Calculated properties

1. AlN(11-20) (clean surface), reaction N2H4(g) → N2H3* + H* (dissociative adsorption; N2H3 goes to the Al atom and H to the N atom) at two bonded surface atoms (bare Al and bare N), 1.07 nm² surface cell: r²SCAN+rVV10 change in the cell's outward dipole (at the transition state, from the surface before the step) 0.63 e Å, change in the cell's outward dipole (with the products adsorbed, from the surface before the step) 0.39 e Å
2. Ge(110):H (1 H per top Ge), etch step (*Ge)(*GeH)2GeH + HCl(g) → (*GeH)2GeHCl + *GeH (HCl breaking the Ge-Ge back bond), 1.36 nm² supercell: r²SCAN+rVV10 change in the cell's outward dipole (at the transition state, from the surface before the step) 0.01 e Å, Hirshfeld charge of the reacting Cl atom (at the transition state) 0.00 e, Hirshfeld charge of the reacting H atom (at the transition state) 0.03 e, change in the cell's outward dipole (with the products adsorbed, from the surface before the step) -0.15 e Å
3. Si0.5Ge0.5(100)-(2×1), with one H on each dimer atom, etch step (*GeH)(*Si)2SiH + H2O2(g) → (*GeH)(*Si)SiH(OH) + *Si(OH) (H2O2 breaking the Si-Si back bond), at the Si that starts bonded to H at 1.49, Si at 2.35, Si at 2.36 and Ge at 2.46 Å, whose 2.36 Å bond breaks, 1.22 nm² cell: r²SCAN+rVV10 (remark: one random arrangement of the alloy) change in the cell's outward dipole (after the step, with any gaseous product gone, from the surface before the step) 0.19 e Å
4. OH-terminated amorphous HfO2 (6.7 OH nm⁻²), reaction O-ZrCl3* + H2O → O-ZrCl2(OH)* + HCl (co-reactant's ligand exchange; following O-H* + ZrCl4 → O-ZrCl3* + HCl; the grafted Zr is bonded to one O and one OH of the surface), 1.19 nm² surface cell: r²SCAN+rVV10 (remark: one patch of a glass that a learned potential made; the saddle may be that of another motion) change in the cell's outward dipole (at the transition state, from the surface before the step) 0.73 e Å
5. (0001) surface of β-Si3N4 terminated by F (6.0 nm⁻²) and NH (6.0 nm⁻²), etch step (*N)SiF3 + H2O(g) → *NH + SiF3(OH)(g) (H2O breaking the last Si-N back bond; once the site has reacted with 2 HF), 1.50 nm² supercell: r²SCAN+rVV10 change in the cell's outward dipole (at the transition state, from the surface before the step) 0.04 e Å, change in the cell's outward dipole (after the step, with any gaseous product gone, from the surface before the step) 0.26 e Å
6. (2×1)-reconstructed Si(100) surface with each dimer atom capped by a single Cl, etch step Cl2(g) → Cl (held as an anion, near the surface but with no covalent bond to it) + Cl (on the site's own Si and its neighbour Si), with the surface's Si-Si parted (the first reaction of Cl2 near the Si-Ge back bond of (*Ge)(*Si)(*SiCl)SiCl; Ge in place of one of the site's Si neighbours), 1.18 nm² supercell: r²SCAN+rVV10 change in the cell's outward dipole (at the transition state, from the surface before the step) -0.09 e Å, Hirshfeld charge of the reacting Si atom (at the transition state) 0.12 e, change in the cell's outward dipole (with the products adsorbed, from the surface before the step) -0.78 e Å
7. hydroxylated α-Al2O3 (0001) with a bridging OH density of 15.3 nm⁻², reaction O-H* + AlHMe2 → O-AlMe2* + H2 (first ligand exchange), 1.37 nm² surface cell: r²SCAN+rVV10 (remark: other bonds change too) change in the cell's outward dipole (at the transition state, from the surface before the step) -0.52 e Å, highest occupied level of the slab (after the step, with any gaseous product gone, relative to vacuum) -5.79 eV, lowest unoccupied level of the slab (after the step, with any gaseous product gone, relative to vacuum) -0.93 eV, change in the cell's outward dipole (after the step, with any gaseous product gone, from the surface before the step) -0.44 e Å
8. wurtzite-phase ZnO(10-10) after fluorination, at 11.9 F per nm², etch step *ZnF + HF(g) → *ZnF-F + H (on 1 O), where F is shared with Zn and Zn (HF splitting its H-F bond), before the step the site Zn has bonds of 1.88, 1.93 and 1.99 (to O) and 2.05 Å (to F), 1.34 nm² slab cell: r²SCAN+rVV10 (remark: the saddle covers only a later part of the step; the surface is metastable, as it has a lower form) change in the cell's outward dipole (at the transition state, from the surface before the step) 0.05 e Å
9. AlAs(110) (clean surface), reaction PH2C(CH3)3(g) → PHC(CH3)3* + H* (dissociative adsorption; PHC(CH3)3 goes to the Al atom and H to the As atom) at two bonded surface atoms (bare Al and bare As), 1.36 nm² surface cell: r²SCAN+rVV10 change in the cell's outward dipole (at the transition state, from the surface before the step) 0.31 e Å, Hirshfeld charge of the reacting As atom (at the transition state) -0.17 e, Hirshfeld charge of the reacting Al atom (at the transition state) 0.19 e, Hirshfeld charge of the reacting P atom (at the transition state) 0.05 e, Hirshfeld charge of the reacting H atom (at the transition state) -0.01 e, change in the cell's outward dipole (with the products adsorbed, from the surface before the step) 0.04 e Å